crystal & space group & case & method & remark & result \\
\hline
La2Ir2Ni & Immm & (100) surface, 4.3 Å film & r²SCAN & - & surface energy σ 1.22 J/m² \\
ScSi$_{2}$TaO$_{8}$ & I$\bar{4}$m2, tetragonal & - & GW (G0W0 from PBE) & - & computed energy gap 5.58 eV \\
BaSc$_{2}$Se$_{4}$O$_{12}$ & P$\bar{1}$, triclinic & substitutional Bi on the Se site (site 2 of 2), 1 of 8 replaced & HISS & - & computed widest DOS gap near the Fermi level E$_{F}$ 4.616 eV; computed electronic gap between occupied and empty levels 1.719 eV; net spin magnetic moment per cell 1 Bohr magnetons; maximum site-projected spin moment 0.422 Bohr magnetons \\
LiAgPbMnCl6 & R3 & - & PBEsol & - & m$_{e}$* 1.81 m_e \\
Pt$_{5}$AlSn & P4/mmm, tetragonal & neutral H in an interstitial position, 28-atom cell, chemical potentials of the pure elements & HSE06 & doubtful: it includes the strain energy of another functional's geometry & defect formation enthalpy ΔH$_{f}$ -0.12 eV \\
PtAgBi$_{2}$ & P$\bar{3}$m1, trigonal & (10$\bar{1}$0) surface, thickness t = 7.7 Å & HSE06 & doubtful & work function Φ 4.24 eV \\
AuAgC4N4 & P2/c & Hg substituting for Ag, 1 in 4 & PBEsol & - & net spin magnetic moment per cell 1 Bohr magnetons; maximum site-projected spin moment 0.273 Bohr magnetons \\
Ni$_{3}$Ge$_{2}$ & P2/c, monoclinic & substitutional As on the Ge site (6-fold site), 1 of 12 replaced & r²SCAN & - & DOS within ~0.4 eV of E$_{F}$ 0.489 states/eV per atom \\
Zr2WSi2 & P4/mbm & - & r²SCAN & - & polycrystalline transverse sound velocity 3.755 km/s; Debye temperature from elastic constants 481.6 K \\
Pt6Cu2Zn & Fmmm & - & HSE06 & - & DOS within ~0.4 eV of E$_{F}$ 0.556 states/eV per atom \\
BaZn$_{2}$GeSi & I4mm, tetragonal & substitutional La on the Ba site, 1 of 5 replaced & r²SCAN & - & substitution energy -0.26 eV \\
Ti2C & Fd-3m & - & HSE06 & - & DOS within ~0.4 eV of E$_{F}$ 0.310 states/eV per atom \\
LaRhSi2 & C2/c & Y substituting for La, 1 in 8 & r2SCAN+SOC & - & DOS within ~0.4 eV of E$_{F}$ 0.496 states/eV per atom \\
ordered LaPt$_{2}$Sn$_{0.5}$Si$_{1.5}$ & P$\bar{4}$m2, tetragonal & neutral vacancy on the Si sublattice (5-fold site), 30-atom cell, chemical potentials of the pure elements & PBEsol & - & defect formation enthalpy ΔH$_{f}$ 2.94 eV \\
MoFeRhNi & I$\bar{4}$m2, tetragonal & neutral vacancy on the Fe sublattice, 36-atom cell, chemical potentials of the pure elements & SOGGA11 & doubtful: it includes the strain energy of another functional's geometry & defect formation enthalpy ΔH$_{f}$ 1.15 eV \\
3R-copper indium oxide & - & substitutional Lu on the In site, 1 of 7 replaced & PBEsol0 & - & computed widest DOS gap near the Fermi level E$_{F}$ 2.632 eV; computed electronic gap between occupied and empty levels 2.632 eV \\
Mn$_{2}$Fe$_{3}$Pd$_{3}$Ni$_{2}$ & P4mm, tetragonal & - & SevenNet-0 (machine-learned potential) & not the ground state; doubtful: it relaxed to a cell whose proportions differ from the given one's by over 8% & incompressibility 135 GPa \\
AuInSb & P3m1, trigonal & - & optB86b-vdW & - & DOS within ~0.4 eV of E$_{F}$ 0.508 states/eV per atom \\
Au$_{3}$CuSn$_{3}$ & R$\bar{3}$, rhombohedral & - & vdW-DF3-opt1 & - & DOS within ~0.4 eV of E$_{F}$ 0.350 states/eV per atom \\
LuBiO4 & P2/c & (001) surface, 10.8 Å film & HSE06 & doubtful & surface energy σ 1.00 J/m² \\
ordered Sn$_{0.75}$Si$_{1.25}$GeC & Cm, monoclinic & - & r²SCAN & - & formation energy per atom 0.28 eV atom⁻¹ \\
Sc$_{3}$PtNi$_{2}$ & P4/mmm, tetragonal & (110) surface, thickness t = 9.0 Å & r²SCAN & - & DOS within ~0.2 eV of E$_{F}$ 0.534 states/eV per atom \\
MgPtTe & F$\bar{4}$3m, cubic & substitutional I on the Te site, 1 of 8 replaced & revTPSS & - & DOS within ~0.4 eV of E$_{F}$ 0.224 states/eV per atom \\
Sc$_{2}$ZrIn & I4/mmm, tetragonal & - & r²SCAN & - & formation energy per atom -0.28 eV atom⁻¹ \\